{"compound": "CrFe₂Ni₉", "space_group": "P4/mmm, #123", "method": "MACE-MPA-0 (machine-learned potential)", "shear modulus (Hill average) [GPa]": 106.1, "Young's modulus (Hill average) [GPa]": 271.7, "elastic constant C11 [GPa]": 304.3, "elastic constant C12 [GPa]": 159.4, "elastic constant C13 [GPa]": 154.2, "elastic constant C33 [GPa]": 309.6}
{"compound": "Sc4Ag2HgAl", "space_group": "R-3m", "system": "on the lattice of Sc4Ag2ZnAl", "method": "hybrid DFT (HSE06)", "remark": "doubtful: differences from other cells or methods may come from unequal k-meshes, smearings or other settings", "shear modulus (Hill average) [GPa]": 38.37, "Young's modulus (Hill average) [GPa]": 101.6, "elastic constant C11 [GPa]": 169.0, "elastic constant C12 [GPa]": 68.40, "elastic constant C13 [GPa]": 50.83, "elastic constant C33 [GPa]": 189.0}
{"compound": "Zr12Al5GaN6", "space_group": "P-62m", "method": "PET-OMat-S (machine-learned potential)", "shear modulus (Hill average) [GPa]": 81.89, "Young's modulus (Hill average) [GPa]": 202.5, "elastic constant C11 [GPa]": 232.8, "elastic constant C12 [GPa]": 78.53, "elastic constant C13 [GPa]": 79.64, "elastic constant C33 [GPa]": 212.9}
{"compound": "ZrPtNi₃Pd", "space_group": "Cm, #8", "system": "Cm-ordered, unlike-pair fraction 42%", "method": "EAM (force field)", "shear modulus (Hill average) [GPa]": 33.02, "Young's modulus (Hill average) [GPa]": 93.43, "highest zone-centre vibration of the computed cell [cm⁻¹]": 372.2, "energy relative to the R3m order [meV/atom]": -11.78, "Poisson's ratio (Hill average)": 0.415, "longitudinal speed of sound in a polycrystal [km/s]": 4.470}
{"compound": "BaMn₂PSb", "space_group": "I4mm, #107", "method": "MACE-MPA-0 (machine-learned potential)", "shear modulus (Hill average) [GPa]": 32.78, "Young's modulus (Hill average) [GPa]": 81.72, "elastic constant C11 [GPa]": 78.25, "elastic constant C12 [GPa]": 26.60, "elastic constant C13 [GPa]": 47.85, "elastic constant C33 [GPa]": 98.45}
{"compound": "Cs₄Mg₂SnSi", "space_group": "Amm2, #38", "method": "DFT (r2SCAN)", "shear modulus (Hill average) [GPa]": 5.26, "Young's modulus (Hill average) [GPa]": 13.81, "Poisson's ratio (Hill average)": 0.313, "longitudinal speed of sound in a polycrystal [km/s]": 2.406, "transverse speed of sound in a polycrystal [km/s]": 1.256}
{"compound": "CaBi₂ZrO₆", "space_group": "R3, #146", "method": "SevenNet-0 (machine-learned potential)", "shear modulus (Hill average) [GPa]": 26.22, "Young's modulus (Hill average) [GPa]": 69.85, "elastic constant C11 [GPa]": 130.4, "elastic constant C12 [GPa]": 79.51, "elastic constant C13 [GPa]": 37.68, "elastic constant C33 [GPa]": 85.84}
{"compound": "InGa₄AlP₆", "space_group": "Pmm2, #25", "method": "PET-MAD-S 1.6 (machine-learned potential)", "shear modulus (Hill average) [GPa]": 45.25, "Young's modulus (Hill average) [GPa]": 113.3, "Poisson's ratio (Hill average)": 0.252, "Vickers hardness (empirical estimate) [GPa]": 6.832, "longitudinal speed of sound in a polycrystal [km/s]": 5.860, "transverse speed of sound in a polycrystal [km/s]": 3.374}
{"compound": "Co₂Ag₃Ni₃", "space_group": "Amm2, #38", "method": "EAM (force field)", "shear modulus (Hill average) [GPa]": 43.27, "Young's modulus (Hill average) [GPa]": 117.1, "Poisson's ratio (Hill average)": 0.353, "longitudinal speed of sound in a polycrystal [km/s]": 4.502, "transverse speed of sound in a polycrystal [km/s]": 2.145, "elastic Debye temperature [K]": 300.7}
{"compound": "AlInCr₂O₈", "space_group": "P3̄m1, #164", "system": "keeping the ScInCr₂O₈ lattice", "method": "DFT (PBEsol)", "shear modulus (Hill average) [GPa]": 17.98, "Young's modulus (Hill average) [GPa]": 44.33, "elastic constant C11 [GPa]": 110.1, "elastic constant C12 [GPa]": 32.80, "elastic constant C13 [GPa]": 6.20}
{"compound": "MgPd₅Ga₂", "space_group": "I4/mmm, #139", "system": "keeping the MgPd₅Cd₂ lattice", "method": "PET-MAD-S 1.6 (machine-learned potential)", "shear modulus (Hill average) [GPa]": 35.65, "Young's modulus (Hill average) [GPa]": 93.89, "elastic constant C11 [GPa]": 127.9, "elastic constant C12 [GPa]": 56.93, "elastic constant C13 [GPa]": 71.22, "elastic constant C33 [GPa]": 114.6}
{"compound": "NiPd₃", "space_group": "P4/nmm, #129", "method": "EAM (force field)", "shear modulus (Hill average) [GPa]": 48.90, "Young's modulus (Hill average) [GPa]": 134.1, "elastic constant C11 [GPa]": 253.9, "elastic constant C12 [GPa]": 116.5, "elastic constant C13 [GPa]": 156.8, "elastic constant C33 [GPa]": 197.5}
{"compound": "MoNi₈", "space_group": "I4/mmm, #139", "method": "PET-OMat-S (machine-learned potential)", "shear modulus (Hill average) [GPa]": 93.04, "Young's modulus (Hill average) [GPa]": 243.2, "elastic constant C11 [GPa]": 364.4, "elastic constant C12 [GPa]": 93.50, "elastic constant C13 [GPa]": 172.8, "elastic constant C33 [GPa]": 283.9}
{"compound": "NiLi₈", "space_group": "I4/mmm, #139", "method": "PET-OMat-S (machine-learned potential)", "shear modulus (Hill average) [GPa]": 8.17, "Young's modulus (Hill average) [GPa]": 21.41, "elastic constant C11 [GPa]": 33.53, "elastic constant C12 [GPa]": 7.90, "elastic constant C13 [GPa]": 15.09, "elastic constant C33 [GPa]": 25.94}
{"compound": "C₂H₁₀N₂OSe₃W", "space_group": "P2₁/c, #14", "method": "PET-OMat-S+D3(BJ) (machine-learned potential)", "remark": "doubtful: it relaxed to a cell whose proportions differ from the given one's by over 8%", "shear modulus (Hill average) [GPa]": 9.97, "Young's modulus (Hill average) [GPa]": 25.60, "Poisson's ratio (Hill average)": 0.284, "longitudinal speed of sound in a polycrystal [km/s]": 3.043, "transverse speed of sound in a polycrystal [km/s]": 1.672, "elastic Debye temperature [K]": 240.9}
{"compound": "ZrAgGe₂", "space_group": "P4/nmm, #129", "method": "PET-MAD-S 1.6 (machine-learned potential)", "shear modulus (Hill average) [GPa]": 55.92, "Young's modulus (Hill average) [GPa]": 144.3, "elastic constant C11 [GPa]": 186.7, "elastic constant C12 [GPa]": 103.2, "elastic constant C13 [GPa]": 76.50, "elastic constant C33 [GPa]": 157.6}
{"compound": "PbCoC₂O₆", "space_group": "R3̄m, #166", "method": "SevenNet-l3i5 (machine-learned potential)", "shear modulus (Hill average) [GPa]": 19.69, "Young's modulus (Hill average) [GPa]": 54.73, "elastic constant C11 [GPa]": 174.4, "elastic constant C12 [GPa]": 88.40, "elastic constant C13 [GPa]": 45.96, "elastic constant C33 [GPa]": 92.21}
{"compound": "AgCuGa₂Te₃Se", "space_group": "Pc, #7", "method": "DFT (PBEsol)", "shear modulus (Hill average) [GPa]": 20.21, "Young's modulus (Hill average) [GPa]": 53.83, "highest zone-centre vibration of the computed cell [cm⁻¹]": 235.1, "energy relative to the P1 order with 67% unlike pairs [meV/atom]": 26.85, "Poisson's ratio (Hill average)": 0.332, "longitudinal speed of sound in a polycrystal [km/s]": 3.677}
{"compound": "InGa₆N₃As₄", "space_group": "R3m, #160", "method": "SevenNet-l3i5 (machine-learned potential)", "shear modulus (Hill average) [GPa]": 27.12, "Young's modulus (Hill average) [GPa]": 72.41, "elastic constant C11 [GPa]": 108.3, "elastic constant C12 [GPa]": 58.38, "elastic constant C13 [GPa]": 45.47, "elastic constant C33 [GPa]": 145.6}
{"compound": "Cd₇ZnSeTe₇", "space_group": "R3m, #160", "method": "MACE-MPA-0 (machine-learned potential)", "shear modulus (Hill average) [GPa]": 12.59, "Young's modulus (Hill average) [GPa]": 33.73, "elastic constant C11 [GPa]": 55.42, "elastic constant C12 [GPa]": 26.09, "elastic constant C13 [GPa]": 22.16, "elastic constant C33 [GPa]": 63.14}
{"compound": "Co₃Pd₂Ni₃", "space_group": "P3m1, #156", "method": "MACE-MPA-0 (machine-learned potential)", "shear modulus (Hill average) [GPa]": 83.08, "Young's modulus (Hill average) [GPa]": 217.8, "elastic constant C11 [GPa]": 324.2, "elastic constant C12 [GPa]": 160.9, "elastic constant C13 [GPa]": 106.7, "elastic constant C33 [GPa]": 334.8}
{"compound": "Cd₃MnTe₄", "space_group": "R3m, #160", "method": "SevenNet-l3i5 (machine-learned potential)", "shear modulus (Hill average) [GPa]": 11.77, "Young's modulus (Hill average) [GPa]": 31.92, "elastic constant C11 [GPa]": 55.71, "elastic constant C12 [GPa]": 29.83, "elastic constant C13 [GPa]": 25.55, "elastic constant C33 [GPa]": 58.89}
{"compound": "Zn₃HgS₂Se₂", "space_group": "R3m, #160", "method": "SevenNet-0 (machine-learned potential)", "shear modulus (Hill average) [GPa]": 20.58, "Young's modulus (Hill average) [GPa]": 55.04, "elastic constant C11 [GPa]": 88.09, "elastic constant C12 [GPa]": 41.90, "elastic constant C13 [GPa]": 36.48, "elastic constant C33 [GPa]": 101.6}
{"compound": "Ti₈Co₃Cu", "space_group": "C222, #21", "method": "PET-OMat-S (machine-learned potential)", "shear modulus (Hill average) [GPa]": 12.57, "Young's modulus (Hill average) [GPa]": 36.52, "Poisson's ratio (Hill average)": 0.453, "longitudinal speed of sound in a polycrystal [km/s]": 5.012, "transverse speed of sound in a polycrystal [km/s]": 1.475, "elastic Debye temperature [K]": 203.3}
{"compound": "CdZr3S", "space_group": "Cmcm", "method": "MACE-MPA-0 (machine-learned potential)", "shear modulus (Hill average) [GPa]": 38.83, "Young's modulus (Hill average) [GPa]": 104.2, "Poisson's ratio (Hill average)": 0.342, "longitudinal speed of sound in a polycrystal [km/s]": 4.963, "transverse speed of sound in a polycrystal [km/s]": 2.430, "elastic Debye temperature [K]": 293.9}
{"compound": "LiOsCl₆", "space_group": "R3̄, #148", "method": "SevenNet-0 (machine-learned potential)", "shear modulus (Hill average) [GPa]": 7.81, "Young's modulus (Hill average) [GPa]": 20.44, "elastic constant C11 [GPa]": 26.02, "elastic constant C12 [GPa]": 11.01, "elastic constant C13 [GPa]": 12.52, "elastic constant C33 [GPa]": 38.95}
{"compound": "Ta3MoW2C3", "space_group": "P3m1", "method": "MACE-MPA-0 (machine-learned potential)", "shear modulus (Hill average) [GPa]": 121.4, "Young's modulus (Hill average) [GPa]": 321.7, "elastic constant C11 [GPa]": 492.8, "elastic constant C12 [GPa]": 197.2, "elastic constant C13 [GPa]": 214.7, "elastic constant C33 [GPa]": 520.0}
{"compound": "ErIrSi₃", "space_group": "I4mm, #107", "method": "PET-OMat-S (machine-learned potential)", "shear modulus (Hill average) [GPa]": 49.35, "Young's modulus (Hill average) [GPa]": 131.4, "elastic constant C11 [GPa]": 170.2, "elastic constant C12 [GPa]": 104.2, "elastic constant C13 [GPa]": 97.53, "elastic constant C33 [GPa]": 239.1}
{"compound": "Sc₃Cu₂Si₄", "space_group": "C2/m, #12", "method": "SevenNet-l3i5 (machine-learned potential)", "shear modulus (Hill average) [GPa]": 43.80, "Young's modulus (Hill average) [GPa]": 116.1, "Poisson's ratio (Hill average)": 0.325, "longitudinal speed of sound in a polycrystal [km/s]": 6.259, "transverse speed of sound in a polycrystal [km/s]": 3.186, "elastic Debye temperature [K]": 421.8}
{"compound": "Fe6GaCd", "space_group": "P4/mmm", "method": "PET-OMat-S (machine-learned potential)", "remark": "doubtful: the cell is unstable against strain in DFT", "shear modulus (Hill average) [GPa]": 51.97, "Young's modulus (Hill average) [GPa]": 137.4, "elastic constant C11 [GPa]": 158.8, "elastic constant C12 [GPa]": 114.4, "elastic constant C13 [GPa]": 115.5, "elastic constant C33 [GPa]": 150.7}
{"compound": "Ni₃PdPt₄Pb₄", "space_group": "I4mm, #107", "method": "PET-OMat-S (machine-learned potential)", "shear modulus (Hill average) [GPa]": 23.67, "Young's modulus (Hill average) [GPa]": 66.17, "elastic constant C11 [GPa]": 166.1, "elastic constant C12 [GPa]": 65.25, "elastic constant C13 [GPa]": 88.33, "elastic constant C33 [GPa]": 155.1}
{"compound": "SnGe5Pb2", "space_group": "Pmm2", "method": "PET-OMat-S (machine-learned potential)", "shear modulus (Hill average) [GPa]": 20.74, "Young's modulus (Hill average) [GPa]": 53.44, "Poisson's ratio (Hill average)": 0.288, "longitudinal speed of sound in a polycrystal [km/s]": 3.353, "transverse speed of sound in a polycrystal [km/s]": 1.828, "elastic Debye temperature [K]": 195.4}